conversion of [Co(H2O)6]²⁺ to dissolved [Co(C4H5NO4)(H2O)3] in water with uptake of one C4H5NO4²⁻ and loss of 3 H2O, ligand, in any protonation state: L-aspartate by ωB97M-V/C-PCM//B3LYP-D4 with no outer waters (remark: the same calculation in ωB97M-V/SMD missed its lab check) => log₁₀ K_bind (25 °C) 27.5
aqueous equilibrium [Pd(SO4)(H2O)3] + SO4²⁻ ⇌ [Pd(SO4)2(H2O)2]²⁻ + H2O, ligand, in any protonation state: sulfate by ωB97M-V/SMD//B3LYP-D4 with 12 explicit outer waters plus a DLPNO-CCSD(T) correction found without them (remark: the same calculation in ωB97M-V/SMD missed its lab check; the method's mean absolute error on like measurements is 2.3 log units) => log₁₀ K_bind (25 °C) -2.2
ligand exchange reaction [Co(NH2OH)2(H2O)4]²⁺ + NH2OH → [Co(NH2OH)3(H2O)3]²⁺ + H2O in water, ligand, in any protonation state: hydroxylamine by LC-ωPBE-D3(BJ)/SMD//B3LYP-D4 with no outer waters (remark: the same calculation in ωB97M-V/SMD missed its lab check; the method's mean absolute error on like measurements is 10.4 log units) => log₁₀ K_bind (25 °C) 2.5
the aqueous equilibrium [Ce(H2O)9]⁴⁺ + Br⁻ ⇌ [CeBr(H2O)8]³⁺ + H2O by ωB97M-V/SMD//B3LYP-D4 with no outer waters (remark: this method missed its lab check; the method's mean absolute error on like measurements is 9.3 log units) => log₁₀ K_bind (25 °C) 6.1, standard Gibbs free energy of reaction at 25 °C -34.9 kJ mol⁻¹
the aqueous equilibrium [Ba(H2O)9]²⁺ + C4H4O6²⁻ ⇌ [Ba(C4H4O6)(H2O)6] + 3 H2O, ligand, in any protonation state: L-tartrate by LC-ωPBE-D3(BJ)/SMD//B3LYP-D4 with no outer waters (remark: the same calculation in ωB97M-V/SMD missed its lab check; the method's mean absolute error on like measurements is 10.4 log units) => log₁₀ K_bind (25 °C) 5.2
reaction [Hg(H2O)6]²⁺ + C5H7O2⁻ ⇌ [Hg(C5H7O2)(H2O)3]⁺ + 3 H2O in aqueous solution, ligand, in any protonation state: acetylacetonate by ωB97M-V/SMD//B3LYP-D4 with 12 explicit outer waters plus a DLPNO-CCSD(T) correction found without them (remark: the same calculation in ωB97M-V/SMD missed its lab check; the method's mean absolute error on like measurements is 2.3 log units) => log₁₀ K_bind (25 °C) 19.1
complex formation in water (SO4²⁻ + [Ir(H2O)6]³⁺ ⇌ [Ir(SO4)(H2O)5]⁺ + H2O), ligand, in any protonation state: sulfate by ωB97M-V/SMD//B3LYP-D4 with no outer waters (remark: this method missed its lab check; the method's mean absolute error on like measurements is 9.3 log units) => log₁₀ K_bind (25 °C) 19.0, standard Gibbs free energy of reaction at 25 °C -108.2 kJ mol⁻¹
solution-phase equilibrium NO3⁻ + [Au(NO3)(H2O)3]²⁺ ⇌ [Au(NO3)2(H2O)2]⁺ + H2O (solvent: water), ligand, in any protonation state: nitrate by ωB97M-V/C-PCM//B3LYP-D4 with no outer waters (remark: the same calculation in ωB97M-V/SMD missed its lab check) => log₁₀ K_bind (25 °C) 17.6
the aqueous equilibrium [Cd(SO4)(H2O)5] + SO4²⁻ ⇌ [Cd(SO4)2(H2O)4]²⁻ + H2O, ligand, in any protonation state: sulfate by LC-ωPBE-D3(BJ)/SMD//B3LYP-D4 with no outer waters (remark: the same calculation in ωB97M-V/SMD missed its lab check; the method's mean absolute error on like measurements is 10.4 log units) => log₁₀ K_bind (25 °C) 6.5
ligand exchange reaction [Pb(C2H7NO)(H2O)3]²⁺ + C2H7NO → [Pb(C2H7NO)2(H2O)2]²⁺ + H2O in water, ligand, in any protonation state: ethanolamine by r2SCAN-D4/SMD//B3LYP-D4 with 12 explicit outer waters (remark: the same calculation in ωB97M-V/SMD missed its lab check; the method's mean absolute error on like measurements is 2.9 log units; a structure keeps a stray imaginary mode) => log₁₀ K_bind (25 °C) 2.7
reaction [Co(H2O)6]³⁺ + C5H7O2⁻ ⇌ [Co(C5H7O2)(H2O)4]²⁺ + 2 H2O in aqueous solution, ligand, in any protonation state: acetylacetonate by PBE0-D3(BJ)/SMD//B3LYP-D4 with no outer waters (remark: the same calculation in ωB97M-V/SMD missed its lab check; the method's mean absolute error on like measurements is 10.0 log units) => log₁₀ K_bind (25 °C) 32.2
reaction [Ag(C2H2N3)(H2O)] + C2H2N3⁻ ⇌ [Ag(C2H2N3)2]⁻ + H2O in aqueous solution, ligand, in any protonation state: 1,2,4-triazole by PBE0-D3(BJ)/SMD//B3LYP-D4 with 12 explicit outer waters (remark: the same calculation in ωB97M-V/SMD missed its lab check; the method's mean absolute error on like measurements is 3.3 log units) => log₁₀ K_bind (25 °C) 6.1
[Cd(CH2N5)(H2O)5]⁺(aq) + CH2N5⁻(aq) ⇌ [Cd(CH2N5)2(H2O)4](aq) + H2O, ligand, in any protonation state: 5-aminotetrazolate by PBE0-D3(BJ)/SMD//B3LYP-D4 with no outer waters (remark: the same calculation in ωB97M-V/SMD missed its lab check; the method's mean absolute error on like measurements is 10.0 log units) => log₁₀ K_bind (25 °C) 5.2
reaction [Au(C2H5NO2)(OH)(H2O)2]²⁺ + C2H4NO2⁻ ⇌ [Au(C2H4NO2)2]⁺ + 3 H2O in aqueous solution, ligand, in any protonation state: glycinate by r2SCAN-D4/SMD//B3LYP-D4 with 12 explicit outer waters (remark: the same calculation in ωB97M-V/SMD missed its lab check; the method's mean absolute error on like measurements is 2.9 log units; a structure keeps a stray imaginary mode) => log₁₀ K_bind (25 °C) 14.9
solution-phase equilibrium H3SiO4⁻ + [La(H3SiO4)(H2O)7]²⁺ ⇌ [La(H3SiO4)2(H2O)6]⁺ + H2O (solvent: water), ligand, in any protonation state: silicate by r2SCAN-D4/SMD//B3LYP-D4 with 12 explicit outer waters (remark: the same calculation in ωB97M-V/SMD missed its lab check; the method's mean absolute error on like measurements is 2.9 log units) => log₁₀ K_bind (25 °C) 0.7
reaction [Ag(NO3)(H2O)3] + NO3⁻ ⇌ [Ag(NO3)2(H2O)2]⁻ + H2O in aqueous solution, ligand, in any protonation state: nitrate by LC-ωPBE-D3(BJ)/SMD//B3LYP-D4 with no outer waters (remark: the same calculation in ωB97M-V/SMD missed its lab check; the method's mean absolute error on like measurements is 10.4 log units) => log₁₀ K_bind (25 °C) -1.3